Relaxed structures from a DFT study of these cases:
- MoCl5 adsorbed on a full inhibitor layer of butylphosphonic acid (bound by BuPO3H2 + OH* → PC4H10O3* + H2O; 3.4 per nm²) on amorphous MoO3 with 4.1 OH per nm² (a model of molybdenum's native oxide)
- the reaction [C4H9O3P]H* + MoCl5 → [C4H9O3P]MoCl4* + HCl at a full inhibitor layer of butylphosphonic acid (bound by BuPO3H2 + OH* → PC4H10O3* + H2O; 3.4 per nm²) on amorphous MoO3 with 4.1 OH per nm² (a model of molybdenum's native oxide)
- the reaction MoCl5 → MoCl4* + Cl* at a full inhibitor layer of butylphosphonic acid (bound by BuPO3H2 + OH* → PC4H10O3* + H2O; 3.4 per nm²) on amorphous MoO3 with 4.1 OH per nm² (a model of molybdenum's native oxide)
- MoCl5 adsorbed on a full inhibitor layer of butylphosphonic acid (bound by BuPO3H2 + OH* → PC4H10O3* + H2O; 3.4 per nm²), less one molecule per cell, on amorphous MoO3 with 4.1 OH per nm² (a model of molybdenum's native oxide)
- the reaction O-H* + MoCl5 → O-MoCl4* + HCl at a full inhibitor layer of butylphosphonic acid (bound by BuPO3H2 + OH* → PC4H10O3* + H2O; 3.4 per nm²), less one molecule per cell, on amorphous MoO3 with 4.1 OH per nm² (a model of molybdenum's native oxide)
- the reaction MoCl5 → MoCl4* + Cl* at a full inhibitor layer of butylphosphonic acid (bound by BuPO3H2 + OH* → PC4H10O3* + H2O; 3.4 per nm²), less one molecule per cell, on amorphous MoO3 with 4.1 OH per nm² (a model of molybdenum's native oxide)
- the reaction [C4H9O3P]H* + MoCl5 → [C4H9O3P]MoCl4* + HCl at a full inhibitor layer of butylphosphonic acid (bound by BuPO3H2 + OH* → PC4H10O3* + H2O; 3.4 per nm²), less one molecule per cell, on amorphous MoO3 with 4.1 OH per nm² (a model of molybdenum's native oxide)

They can include metastable forms and reference structures, such as a clean host or a free molecule. Learned potentials proposed many of the starting structures, and made any amorphous part.

A slab (C20Cl5H51Mo25O85P5, net moment 1 μB), relaxed in r2SCAN+rVV10 with the first 43 atoms held:
191
Lattice="13 0 0 -6.5 11.2583 0 0 0 32.5" pbc="T T F"
O -2.151 4.494 6
O -0.95 9.185 7.229
O 8.567 1.091 7.396
Mo -2.117 4.834 7.626
O -1.539 6.527 7.747
O 6.435 5.624 7.984
O 9.152 5.327 8.115
O -0.499 4.087 8.322
O 10.257 3.019 8.43
O 5.813 8.746 8.506
O 2.169 2.164 8.592
O 3.189 4.625 8.637
Mo -1.074 8.255 8.609
O 0.763 7.199 8.722
Mo 8.963 1.84 8.828
O 2.924 8.847 8.979
O 7.749 3.328 9.081
Mo 7.602 5.463 9.164
O -2.623 8.65 9.317
O 4.824 2.537 9.488
Mo 2.947 3.269 9.6
O 0.022 9.267 9.84
O 9.829 0.616 9.915
O -0.38 1.605 9.937
O 7.693 7.056 9.885
Mo 1.635 8.255 9.87
Mo -0.291 3.282 9.985
O -5.095 9.765 10.029
O 7.378 1.193 10.089
Mo 6.277 8.704 10.109
O -2.503 11.09 10.23
Mo 6.331 2.698 10.397
O 1.331 3.843 10.587
O 6.424 4.612 10.554
O -1.199 6.78 10.633
O 5.244 7.024 10.683
O 5.21 9.742 10.908
Mo -3.538 9.984 10.949
O 9.081 5.018 10.977
O -1.529 3.874 11.064
O 2.178 7.141 11.236
O 3.85 4.557 11.278
O 2.118 9.838 11.312
O 2.983 2.074 11.451
Mo 9.036 0.248 11.638
O 9.038 2.438 11.674
Mo 4.944 5.725 11.865
O -2.661 8.612 11.996
O 6.007 2.473 12.06
Mo 9.638 4.019 12.284
Mo -1.486 7.235 12.266
O -4.119 10.886 12.34
O 7.214 8.239 12.472
O 10.329 0.186 12.692
O 0.238 7.667 12.758
O 7.567 0.513 12.888
O -2.154 5.766 12.925
O 1.584 5.143 12.993
Mo 2.763 1.674 13.132
O 6.088 5.057 13.095
O 3.86 6.544 13.079
Mo 1.918 6.766 13.132
O 0.87 1.968 13.217
O 4.587 0.773 13.339
O 11.076 3.019 13.372
O 8.565 4.375 13.604
Mo 6.229 1.16 13.926
O 3.332 3.043 13.927
Mo 7.181 8.35 14.206
Mo -0.536 2.455 14.337
O -1.743 7.987 14.512
O 2.629 8.204 14.475
O 6.514 2.797 14.643
O 6.051 9.668 14.7
O 2.5 0.568 14.928
Mo 6.607 4.738 14.945
O 6.744 6.75 14.885
O -4.228 8.587 14.878
O 1.067 6.524 14.996
O 6.311 0.152 15.293
O 0.013 3.731 15.276
O 12.178 1.03 15.358
O -2.746 5.863 15.715
P 1.802 7.706 15.681
O 5.189 4.801 15.81
O 3.506 10.673 15.764
O 10.277 3.108 15.906
Mo -2.526 7.715 16.026
O 0.871 8.868 16.115
O 7.919 4.65 16.26
Mo 5.1 10.484 16.293
Mo 2.106 0.584 16.653
H 0.119 8.547 16.676
H -0.378 10.952 16.736
Mo 9.732 4.41 16.791
O -2.838 9.637 16.806
H 8.791 0.821 16.862
H 3.747 7.054 16.859
O -5.768 10.808 16.941
O 8.078 1.458 17.039
O 1.611 2.152 16.999
C 2.683 7.077 17.107
O -1.211 7.662 17.124
O 5.131 8.948 17.052
H 2.357 6.036 17.208
O -4.013 7.184 17.412
H 5.988 7.68 17.714
O -0.626 10.641 17.661
H 6.226 3.565 17.935
O 11.297 0.255 17.951
O 3.582 0.479 17.957
P -2.124 10.386 17.952
O 6.559 6.974 18.109
Cl -1.548 4.882 18.231
O 8.96 3.45 18.337
H 2.727 8.902 18.278
H 5.711 1.933 18.364
C 2.423 7.858 18.4
P 8.062 2.167 18.458
P 7.98 7.514 18.535
C 6.385 2.747 18.643
H 1.346 7.868 18.609
H 0.261 1.792 18.764
O -5.066 8.982 18.867
H 6.776 9.592 19.305
P 11.772 0.094 19.431
H 4.227 7.251 19.401
H 4.667 4.705 19.545
H -1.528 8.762 19.515
O 8.481 1.284 19.577
H 8.347 5.452 19.594
C 3.147 7.239 19.589
C -2.088 9.7 19.584
C -0.057 1.416 19.737
H 2.853 6.187 19.673
O 5.865 9.969 19.714
H 3.969 3.125 19.848
C 8.426 6.491 19.928
H -3.11 9.461 19.883
H 9.7 0.701 20.008
C 6.106 3.209 20.076
H -3.513 6.668 20.125
H -0.475 11.053 20.14
H 1.65 0.159 20.183
H -0.626 2.227 20.204
C 4.724 3.836 20.208
O 10.555 0.213 20.358
H 6.863 3.935 20.392
C 1.141 1.033 20.609
H 1.859 1.859 20.568
C -1.413 10.679 20.563
H 4.433 0.288 20.709
H 6.203 2.357 20.755
H 3.151 9.011 20.841
H 6.52 6.755 20.926
C 2.836 7.967 20.888
Cl 0.645 4.546 21.149
H 1.763 7.943 21.098
C 7.585 6.729 21.188
O -1.46 6.867 21.157
H 7.825 8.87 21.332
Cl 10.573 3.874 21.54
C 4.417 4.247 21.641
H 3.434 4.711 21.727
H 3.342 7.498 21.734
H 7.72 5.864 21.847
H -0.416 9.198 21.754
C -1.111 10.03 21.909
H 5.158 4.96 22.01
C 7.955 7.989 21.966
C 0.776 0.757 22.062
H -6.417 11.169 22.116
Mo -1.101 5.638 22.209
H -3.982 7.94 22.228
H 4.437 3.381 22.308
H -2.024 9.591 22.325
H 6.914 0.196 22.485
H 0.237 1.624 22.459
H -3.962 10.849 22.545
C 2.008 0.476 22.908
H 2.703 1.319 22.872
C -0.51 11.029 22.886
H 6.056 8.228 22.978
H 5.298 0.594 23.079
C 7.117 8.137 23.226
Cl 0.486 6.506 23.625
H 7.403 9.023 23.795
H -0.276 10.557 23.841
Cl -2.613 5.94 23.921
H 7.236 7.269 23.879
H 1.75 0.302 23.954

A slab (C20H51Mo24O85P5), relaxed in r2SCAN+rVV10 with the first 43 atoms held:
185
Lattice="13 0 0 -6.5 11.2583 0 0 0 32.5" pbc="T T F"
O -2.151 4.494 6
O -0.95 9.185 7.229
O 8.567 1.091 7.396
Mo -2.117 4.834 7.626
O -1.539 6.527 7.747
O 6.435 5.624 7.984
O 9.152 5.327 8.115
O -0.499 4.087 8.322
O 10.257 3.019 8.43
O 5.813 8.746 8.506
O 2.169 2.164 8.592
O 3.189 4.625 8.637
Mo -1.074 8.255 8.609
O 0.763 7.199 8.722
Mo 8.963 1.84 8.828
O 2.924 8.847 8.979
O 7.749 3.328 9.081
Mo 7.602 5.463 9.164
O -2.623 8.65 9.317
O 4.824 2.537 9.488
Mo 2.947 3.269 9.6
O 0.022 9.267 9.84
O 9.829 0.616 9.915
O -0.38 1.605 9.937
O 7.693 7.056 9.885
Mo 1.635 8.255 9.87
Mo -0.291 3.282 9.985
O -5.095 9.765 10.029
O 7.378 1.193 10.089
Mo 6.277 8.704 10.109
O -2.503 11.09 10.23
Mo 6.331 2.698 10.397
O 1.331 3.843 10.587
O 6.424 4.612 10.554
O -1.199 6.78 10.633
O 5.244 7.024 10.683
O 5.21 9.742 10.908
Mo -3.538 9.984 10.949
O 9.081 5.018 10.977
O -1.529 3.874 11.064
O 2.178 7.141 11.236
O 3.85 4.557 11.278
O 2.118 9.838 11.312
O 2.976 2.065 11.448
Mo 9.036 0.25 11.642
O 9.045 2.427 11.649
Mo 4.951 5.722 11.86
O -2.628 8.635 12.033
O 6 2.488 12.062
Mo 9.639 4.004 12.282
Mo -1.492 7.221 12.266
O -4.12 10.899 12.33
O 7.219 8.277 12.472
O 10.318 0.186 12.706
O 0.22 7.611 12.803
O 7.551 0.54 12.863
O -2.194 5.775 12.935
O 1.563 5.111 12.984
Mo 2.706 1.704 13.136
O 6.117 5.078 13.068
O 3.869 6.526 13.106
Mo 1.942 6.728 13.109
O 0.864 2.062 13.259
O 11.129 3.041 13.315
O 4.614 0.754 13.358
O 8.584 4.303 13.627
Mo 6.222 1.211 13.904
O 3.367 3.048 13.904
Mo 7.247 8.343 14.212
O 2.516 8.375 14.286
Mo -0.569 2.513 14.422
O 6.385 2.89 14.628
O -1.633 7.841 14.731
O -4.141 8.547 14.817
O 6.145 9.628 14.808
O 2.526 0.594 14.893
O 6.745 6.739 14.857
Mo 6.476 4.782 14.986
O 1.285 6.507 15.021
O 6.434 0.285 15.32
O 0.043 3.792 15.32
H -0.275 8.556 15.3
O 12.373 0.995 15.351
P 1.751 7.904 15.539
O -3.113 5.751 15.738
O 10.507 2.96 15.754
O 5.002 4.92 15.753
O 0.527 8.806 15.846
O 3.652 10.494 15.886
Mo -2.606 7.484 16.154
O 7.653 4.655 16.313
Mo 5.259 10.518 16.392
Mo 2.23 0.641 16.645
Mo 9.609 4.079 16.682
H -0.111 10.988 16.747
O -2.48 9.527 16.803
H 3.706 7.987 16.885
O -5.515 10.762 17.018
O 1.686 2.177 17.055
C 2.668 7.693 17.051
H 2.666 6.609 17.212
O -1.469 7.159 17.354
O -4.277 7.544 17.405
O 5.384 9.144 17.388
O 8.51 2.707 17.649
O -0.369 10.749 17.686
O 3.797 0.476 17.797
O 11.571 0.581 17.861
H 5.637 3.59 17.889
P -1.867 10.405 17.876
O -2.438 4.511 17.996
H 2.077 9.493 18.09
H 0.268 5.325 18.237
H 5.667 1.881 18.338
C 2.074 8.412 18.264
H -0.378 2.978 18.406
H 1.024 8.126 18.375
C 5.921 2.885 18.677
P 7.68 3.016 18.939
P 8.247 7.56 18.855
O 6.98 6.673 19.037
H 3.32 3.776 19.132
H 7.259 5.705 19.196
H 1.637 5.035 19.316
C 0.58 5.306 19.283
O -5.052 8.994 19.344
P 11.602 0.384 19.398
H 7.083 9.513 19.396
C -0.215 2.919 19.484
O 7.982 4.364 19.506
C 2.834 8.078 19.545
H 3.854 8.481 19.489
H 0.78 2.482 19.617
H 2.974 6.995 19.615
H -2.513 7.285 19.613
H -1.3 8.919 19.579
C -1.894 9.839 19.56
H 8.733 1.224 19.719
H 3.402 2.119 19.662
H 9.526 5.842 19.745
H 0.477 6.318 19.68
O 10.084 0 19.816
H -2.924 9.595 19.822
C 3.699 3.135 19.935
C -3.485 6.916 19.937
H 3.461 10.303 19.907
O 6.054 10.621 19.9
O 8.022 1.852 19.954
H 10.736 2.49 19.968
C 5.214 3.241 19.993
C 11.718 2.022 20.104
C -0.267 4.324 20.073
H -1.305 4.664 20.063
H -0.313 11.171 20.21
H 5.488 4.261 20.278
H 4.569 0.513 20.516
C -1.313 10.87 20.533
H 1.779 9.607 20.714
H 5.591 2.594 20.794
C 2.091 8.56 20.79
H 1.176 7.98 20.93
H 0.04 4.305 21.126
H 11.862 1.896 21.182
H 2 3.402 21.273
C 3.082 3.519 21.273
C -3.733 7.201 21.419
H 9.852 4.483 21.467
H 3.307 4.559 21.525
H -3.664 8.277 21.597
H 8.244 6.912 21.684
H 2.694 8.453 21.693
H -1.733 6.582 21.92
H -0.663 9.407 21.97
C -1.247 10.334 21.959
H 3.484 2.894 22.075
C -2.748 6.45 22.316
H -2.254 10.068 22.297
C 9.931 4.966 22.442
H 6.876 0.371 22.583
C 5.872 0.09 22.911
H 8.972 4.823 22.946
H 5.274 1.003 22.95
H -2.304 4.441 23.018
H -2.75 6.908 23.31
H -0.555 10.953 23.925

A slab (C16Cl5H42Mo25O83P4, net moment 0.9 μB), relaxed in r2SCAN+rVV10 with the first 43 atoms held:
175
Lattice="13 0 0 -6.5 11.2583 0 0 0 32.5" pbc="T T F"
O -2.151 4.494 6
O -0.95 9.185 7.229
O 8.567 1.091 7.396
Mo -2.117 4.834 7.626
O -1.539 6.527 7.747
O 6.435 5.624 7.984
O 9.152 5.327 8.115
O -0.499 4.087 8.322
O 10.257 3.019 8.43
O 5.813 8.746 8.506
O 2.169 2.164 8.592
O 3.189 4.625 8.637
Mo -1.074 8.255 8.609
O 0.763 7.199 8.722
Mo 8.963 1.84 8.828
O 2.924 8.847 8.979
O 7.749 3.328 9.081
Mo 7.602 5.463 9.164
O -2.623 8.65 9.317
O 4.824 2.537 9.488
Mo 2.947 3.269 9.6
O 0.022 9.267 9.84
O 9.829 0.616 9.915
O -0.38 1.605 9.937
O 7.693 7.056 9.885
Mo 1.635 8.255 9.87
Mo -0.291 3.282 9.985
O -5.095 9.765 10.029
O 7.378 1.193 10.089
Mo 6.277 8.704 10.109
O -2.503 11.09 10.23
Mo 6.331 2.698 10.397
O 1.331 3.843 10.587
O 6.424 4.612 10.554
O -1.199 6.78 10.633
O 5.244 7.024 10.683
O 5.21 9.742 10.908
Mo -3.538 9.984 10.949
O 9.081 5.018 10.977
O -1.529 3.874 11.064
O 2.178 7.141 11.236
O 3.85 4.557 11.278
O 2.118 9.838 11.312
O 3.034 2.038 11.449
Mo 9.031 0.256 11.645
O 9.073 2.431 11.698
Mo 4.914 5.755 11.868
O -2.697 8.584 11.971
O 5.984 2.476 12.063
Mo 9.664 4.03 12.295
Mo -1.5 7.218 12.265
O -4.075 10.873 12.366
O 7.055 8.332 12.468
O 10.314 0.174 12.708
O 0.223 7.717 12.707
O 7.556 0.574 12.889
O -2.112 5.714 12.896
Mo 2.737 1.652 13.126
O 0.844 1.896 13.064
O 1.572 5.217 13.119
O 6.145 5.165 13.064
O 3.856 6.592 13.08
Mo 1.895 6.847 13.144
O 11.155 3.075 13.43
O 4.642 0.735 13.531
O 8.66 4.367 13.664
O 3.292 3.038 13.9
Mo 6.276 1.308 13.962
Mo 6.949 8.496 14.194
Mo -0.444 2.428 14.308
O -1.846 7.803 14.376
O 2.597 8.35 14.375
O 6.314 3.013 14.62
O 5.767 9.746 14.686
H -2.103 10.334 14.796
O 2.363 0.628 14.878
O 6.53 6.891 14.895
O -4.502 8.937 14.871
Mo 6.276 4.913 14.992
O 0.984 6.771 15.022
O 0.359 3.586 15.218
O 6.616 0.464 15.401
O 12.091 1.072 15.362
P 1.609 8.083 15.549
O 0.498 9.168 15.577
O 4.767 4.991 15.69
O -2.317 10.059 15.702
H 0.658 10.131 15.686
O -2.142 4.221 15.909
Mo -2.522 8.004 15.957
O 3.431 10.645 16.019
O -3.656 6.554 16.125
O 7.425 4.834 16.337
Mo 5.095 10.61 16.425
Mo -4.048 10.991 16.421
Mo 9.452 4.691 16.71
O -5.755 10.838 16.826
O 8.797 2.771 16.886
O -1.296 7.586 17.021
H 8.867 0.192 17.08
C 2.357 7.881 17.149
H 3.267 8.485 17.142
H 2.684 6.837 17.205
H 5.935 2.379 17.334
O 5.291 9.12 17.252
O -3.633 9.133 17.43
O 3.086 0.835 17.518
H -0.639 2.907 17.57
H 0.46 5.022 17.74
O 8.241 0.483 17.784
H 1.684 3.773 17.789
O 11.366 0.498 17.982
P 8.153 2.017 18.065
H 6.636 8.352 18.081
H 0.864 9.151 18.08
C 6.451 2.459 18.295
O 9.857 4.908 18.328
C 1.462 8.272 18.336
C 0.863 4.217 18.364
C -0.237 3.174 18.549
H 0.75 7.468 18.536
O 7.413 7.88 18.467
H 6.47 3.522 18.566
H 1.101 1.455 18.711
P -4.33 8.751 18.819
H 5.443 0.676 18.969
H -2.75 6.988 19.014
H 3.868 2.661 19.103
H -1.06 3.611 19.125
C 0.265 1.909 19.254
P 12.002 0.666 19.412
C 5.744 1.642 19.386
O 8.837 2.364 19.396
H 2.931 9.435 19.396
H 2.146 5.548 19.507
O -4.618 10.028 19.534
C 2.262 8.588 19.594
H 9.643 1.844 19.726
C 1.385 4.784 19.678
C -3.23 7.677 19.71
H -5.922 10.371 19.761
C 4.524 2.377 19.933
H 2.908 7.744 19.856
O 6.048 10.577 19.888
H -2.451 8.34 20.102
H 6.435 1.438 20.209
O 10.854 1.097 20.333
H 0.614 2.116 20.268
H 1.842 4.014 20.303
H 0.577 5.239 20.257
H 4.86 3.308 20.404
H 8.377 6.185 20.4
H 3.341 0.639 20.463
H 0.695 9.773 20.501
C -3.917 6.894 20.84
C 1.332 8.92 20.751
C 3.756 1.53 20.937
H 0.684 8.071 20.985
H -3.144 6.29 21.324
H 2.928 2.087 21.381
H 7.56 8.313 21.425
H 1.887 9.179 21.653
H 4.407 1.209 21.755
C 8.38 7.751 21.886
Cl 10.702 3.489 21.994
Cl 8.422 1.082 22.285
H -3.923 8.502 22.273
Mo 10.722 1.253 22.537
Cl 4.36 10.239 22.489
Cl 0.053 1.317 22.687
H 7.108 6.175 22.66
C 7.832 6.906 23.027
H 8.63 6.355 23.529
H 7.331 7.527 23.771
Cl 10.517 1.568 24.752

A slab (C16Cl5H42Mo25O83P4, net moment 1 μB), relaxed in r2SCAN+rVV10 with the first 43 atoms held:
175
Lattice="13 0 0 -6.5 11.2583 0 0 0 32.5" pbc="T T F"
O -2.151 4.494 6
O -0.95 9.185 7.229
O 8.567 1.091 7.396
Mo -2.117 4.834 7.626
O -1.539 6.527 7.747
O 6.435 5.624 7.984
O 9.152 5.327 8.115
O -0.499 4.087 8.322
O 10.257 3.019 8.43
O 5.813 8.746 8.506
O 2.169 2.164 8.592
O 3.189 4.625 8.637
Mo -1.074 8.255 8.609
O 0.763 7.199 8.722
Mo 8.963 1.84 8.828
O 2.924 8.847 8.979
O 7.749 3.328 9.081
Mo 7.602 5.463 9.164
O -2.623 8.65 9.317
O 4.824 2.537 9.488
Mo 2.947 3.269 9.6
O 0.022 9.267 9.84
O 9.829 0.616 9.915
O -0.38 1.605 9.937
O 7.693 7.056 9.885
Mo 1.635 8.255 9.87
Mo -0.291 3.282 9.985
O -5.095 9.765 10.029
O 7.378 1.193 10.089
Mo 6.277 8.704 10.109
O -2.503 11.09 10.23
Mo 6.331 2.698 10.397
O 1.331 3.843 10.587
O 6.424 4.612 10.554
O -1.199 6.78 10.633
O 5.244 7.024 10.683
O 5.21 9.742 10.908
Mo -3.538 9.984 10.949
O 9.081 5.018 10.977
O -1.529 3.874 11.064
O 2.178 7.141 11.236
O 3.85 4.557 11.278
O 2.118 9.838 11.312
O 2.97 2.05 11.475
Mo 9.033 0.252 11.65
O 9.075 2.432 11.696
Mo 4.919 5.747 11.868
O -2.672 8.602 11.997
O 6.006 2.499 12.066
Mo 9.667 4.023 12.293
Mo -1.499 7.225 12.262
O 7.21 8.273 12.401
O -4.103 10.871 12.354
O 10.323 0.175 12.701
O 0.23 7.686 12.737
O 7.565 0.567 12.909
O -2.154 5.747 12.908
O 6.149 5.137 13.046
O 1.513 5.178 13.024
O 3.844 6.546 13.102
Mo 1.889 6.797 13.122
Mo 2.691 1.661 13.159
O 0.811 1.903 13.205
O 4.634 0.785 13.394
O 11.188 3.116 13.389
O 8.665 4.353 13.677
Mo 6.235 1.273 13.935
O 3.263 3.042 13.931
Mo 7.14 8.449 14.129
O 2.538 8.413 14.297
Mo -0.478 2.523 14.423
O -1.723 7.792 14.439
O 6.366 2.971 14.626
O 6.026 9.767 14.551
O 6.632 6.873 14.838
O -4.281 8.783 14.833
O 2.511 0.584 14.917
Mo 6.385 4.877 14.967
O 1.187 6.632 15.035
O 0.418 3.672 15.265
O 6.402 0.359 15.376
O 12.16 1.089 15.418
H -1.44 10.421 15.547
P 1.86 7.927 15.59
O 4.895 4.99 15.702
O 3.601 10.468 15.759
O -2.097 3.709 15.912
O -2.204 9.962 15.945
Mo -2.473 7.882 15.989
O -3.335 6.271 16.139
O 0.822 8.993 16.057
O 7.551 4.807 16.295
Mo 5.192 10.526 16.303
Mo -3.939 10.932 16.454
H 3.938 7.522 16.617
H 0.123 8.592 16.638
H 7.622 0.099 16.733
Mo 9.527 4.358 16.681
O -5.65 10.77 16.799
O 8.647 2.611 16.859
C 2.901 7.45 16.953
O 5.439 8.985 17.036
H 2.694 6.384 17.099
O -1.185 7.679 17.085
H 5.896 2.571 17.206
O -3.728 8.927 17.409
H 0.218 5.239 17.457
O 8.041 0.293 17.594
O 3.136 0.754 17.608
H -0.463 2.767 17.848
H 6.56 8.077 17.76
O 11.372 0.284 17.93
P 7.998 1.801 18.04
H 2.932 9.28 18.121
C 6.297 2.346 18.199
O 7.287 7.555 18.204
O 9.926 4.546 18.299
C 2.7 8.222 18.261
C 0.366 5.291 18.539
H 5.724 1.497 18.583
H 1.75 3.63 18.589
H 4.297 4.468 18.613
H 1.648 8.178 18.566
P -4.505 8.42 18.702
H 6.698 4.402 18.781
H 1.089 6.08 18.752
C -0.241 2.883 18.914
H -2.916 6.648 18.865
H 1.04 1.112 18.984
H -0.58 5.594 18.993
C 0.83 3.951 19.091
H 4.621 7.693 19.054
C 6.162 3.526 19.164
Cl -1.052 10.123 19.17
O 8.724 1.942 19.334
P 11.847 0.349 19.414
H -1.167 3.222 19.389
H 3.351 6.543 19.409
C 3.571 7.612 19.351
C 0.171 1.533 19.501
H 4.11 2.986 19.527
C 4.71 3.898 19.453
O -4.872 9.602 19.539
C -3.453 7.282 19.571
H 9.836 1.279 19.823
H 6.808 9.966 19.761
O 5.801 10.236 19.928
H 8.111 5.753 20.049
H 6.652 3.249 20.101
H -2.701 7.897 20.069
H 1.071 4.048 20.156
O 10.654 0.778 20.274
H 0.437 1.626 20.56
C 8.787 6.423 20.585
H 5.2 5.604 20.705
C 3.374 8.254 20.714
H 3.523 9.333 20.665
C 4.603 4.689 20.751
H -2.56 5.072 20.801
H 3.573 4.972 20.975
H 2.367 8.061 21.092
H 8.162 7.059 21.222
Cl -0.222 7.892 21.257
Cl 4.967 1.053 21.443
H 4.085 7.859 21.442
Mo -0.768 10.14 21.389
C 9.737 5.602 21.451
H 4.975 4.092 21.587
H 8.463 3.873 21.703
H -2.666 6.28 22.071
Cl 1.224 10.697 22.154
C 8.992 4.601 22.322
Cl -2.508 9.558 22.679
H 9.677 4.05 22.97
H 8.258 5.101 22.959

A slab (C16Cl5H42Mo25O83P4, net moment 1 μB), relaxed in r2SCAN+rVV10 with the first 43 atoms held:
175
Lattice="13 0 0 -6.5 11.2583 0 0 0 32.5" pbc="T T F"
O -2.151 4.494 6
O -0.95 9.185 7.229
O 8.567 1.091 7.396
Mo -2.117 4.834 7.626
O -1.539 6.527 7.747
O 6.435 5.624 7.984
O 9.152 5.327 8.115
O -0.499 4.087 8.322
O 10.257 3.019 8.43
O 5.813 8.746 8.506
O 2.169 2.164 8.592
O 3.189 4.625 8.637
Mo -1.074 8.255 8.609
O 0.763 7.199 8.722
Mo 8.963 1.84 8.828
O 2.924 8.847 8.979
O 7.749 3.328 9.081
Mo 7.602 5.463 9.164
O -2.623 8.65 9.317
O 4.824 2.537 9.488
Mo 2.947 3.269 9.6
O 0.022 9.267 9.84
O 9.829 0.616 9.915
O -0.38 1.605 9.937
O 7.693 7.056 9.885
Mo 1.635 8.255 9.87
Mo -0.291 3.282 9.985
O -5.095 9.765 10.029
O 7.378 1.193 10.089
Mo 6.277 8.704 10.109
O -2.503 11.09 10.23
Mo 6.331 2.698 10.397
O 1.331 3.843 10.587
O 6.424 4.612 10.554
O -1.199 6.78 10.633
O 5.244 7.024 10.683
O 5.21 9.742 10.908
Mo -3.538 9.984 10.949
O 9.081 5.018 10.977
O -1.529 3.874 11.064
O 2.178 7.141 11.236
O 3.85 4.557 11.278
O 2.118 9.838 11.312
O 3.028 2.04 11.453
Mo 9.036 0.255 11.643
O 9.069 2.432 11.692
Mo 4.917 5.752 11.868
O -2.687 8.588 11.981
O 5.988 2.481 12.066
Mo 9.648 4.031 12.3
Mo -1.502 7.213 12.266
O -4.071 10.878 12.362
O 7.11 8.358 12.462
O 10.319 0.181 12.708
O 0.221 7.705 12.713
O 7.551 0.57 12.866
O -2.123 5.712 12.9
Mo 2.723 1.663 13.132
O 0.831 1.909 13.08
O 1.565 5.217 13.124
O 6.14 5.156 13.058
O 3.857 6.579 13.087
Mo 1.902 6.846 13.139
O 4.654 0.75 13.544
O 11.112 3.059 13.452
O 8.614 4.382 13.638
O 3.286 3.047 13.903
Mo 6.293 1.308 13.959
Mo 7.012 8.498 14.192
Mo -0.487 2.398 14.317
O 2.614 8.394 14.31
O -1.825 7.793 14.404
O 6.359 3.008 14.636
O 5.825 9.725 14.697
H -2.077 10.354 14.797
O 2.369 0.62 14.855
O 6.597 6.88 14.865
O -4.444 8.932 14.897
Mo 6.331 4.908 14.987
O 1.058 6.79 15.024
O 0.263 3.581 15.241
O 6.669 0.446 15.379
O 12.061 1.04 15.374
P 1.701 8.107 15.535
O 4.812 5.004 15.657
O 0.582 9.174 15.653
O -2.278 10.088 15.709
H 0.759 10.14 15.677
Mo -2.489 8.035 15.984
O 3.487 10.472 16.029
O -2.329 4.094 16.052
O -3.618 6.587 16.218
O 7.439 4.876 16.372
Mo -4.014 11.031 16.426
Mo 5.117 10.56 16.464
O -5.709 10.87 16.842
Mo 9.411 4.771 16.938
H 3.556 8.081 17.002
O -1.255 7.644 17.051
C 2.498 7.828 17.104
H 2.444 6.746 17.266
O 5.406 9.072 17.277
H -0.535 2.774 17.398
O 3.106 0.923 17.484
H 6.311 1.115 17.46
O 8.629 2.968 17.461
O -3.578 9.205 17.47
H 0.208 5.012 17.565
H 5.763 2.748 17.797
O 11.39 0.426 18.036
H 1.581 4.034 18.042
H 1.789 9.654 18.034
H 6.753 8.353 18.146
C 6.245 1.873 18.244
C 1.849 8.587 18.268
C -0.338 3.129 18.408
C 0.577 4.349 18.354
H 0.821 8.233 18.39
O 10.003 5.127 18.475
P 7.916 2.308 18.639
O 7.531 7.928 18.586
H 1.114 1.53 18.751
H -1.3 3.435 18.832
P -4.24 8.858 18.882
O 8.587 0.968 19.035
H -2.561 7.199 19.108
H 4.836 0.525 19.153
C 0.235 1.973 19.232
H 3.897 2.823 19.286
P 12.022 0.688 19.443
H 9.453 1.027 19.54
C 5.453 1.368 19.47
H 3.551 8.969 19.541
H 1.297 5.97 19.608
C 2.612 8.405 19.577
O -4.566 10.148 19.56
C 0.634 5.107 19.673
H 2.897 7.354 19.695
O 7.957 3.32 19.829
C -3.075 7.872 19.794
H -5.876 10.447 19.839
H -0.361 5.469 19.946
O 6.1 10.649 20.019
C 4.551 2.436 20.075
H 6.134 0.976 20.235
H 0.537 2.288 20.234
H -2.335 8.594 20.159
O 10.852 1.141 20.336
H 5.159 3.28 20.422
H 0.994 4.483 20.496
H 8.637 6.316 20.54
H 8.06 2.893 20.719
H 1.528 9.91 20.706
H 0.826 8.289 20.792
C 1.768 8.845 20.765
H 3.082 1.06 20.87
C -3.694 7.077 20.95
C 3.708 1.886 21.216
H -2.876 6.531 21.43
H 7.71 8.406 21.548
H 3.054 2.653 21.635
Cl 10.791 3.738 21.694
H 2.283 8.673 21.709
H 4.338 1.511 22.027
C -4.424 7.908 21.997
Cl 8.364 1.616 22.274
H -3.766 8.709 22.353
Mo 10.764 1.583 22.474
Cl 0.063 1.513 22.66
Cl 4.138 10.591 22.679
H 7.437 6.263 22.83
C 8.118 7.048 23.167
H 8.968 6.56 23.65
H 7.599 7.642 23.919
Cl 10.569 2.145 24.646
